Within vdW-DF-cx, CuGaTi2S6 (space group R3) (remark: doubtful: the gap is so narrow that the bands may be inverted) is found to have a mean electron mass of 0.61 electron masses.